First-principles data

orthorhombic Be$_3$AlPSe$_3$ (Pmc2$_1$, orthorhombic); HSE06; calculated minimum vertical gap between the valence and conduction bands 3.55 eV; calculated energy gap including spin-orbit interaction 3.41 eV; density 3.72 g/cc; energy above the convex hull of competing phases 40 meV atom⁻¹
rhombohedral Lu$_6$MoO$_{12}$ (R-3, rhombohedral); r²SCAN; calculated minimum vertical gap between the valence and conduction bands 2.28 eV
La3RhO7 (Cmcm); HSE06; calculated minimum vertical gap between the valence and conduction bands 1.24 eV; calculated energy gap including spin-orbit interaction 0.99 eV
monoclinic AuS (P2$_1$/c, monoclinic); HSE06; calculated minimum vertical gap between the valence and conduction bands 1.08 eV